First-principles data

| Compound | Space group | Functional | Volume [Å³/atom] |
|---|---|---|---|
| trigonal Cu₃Ca₂ | No. 164 | r²SCAN+SOC | 23.7 |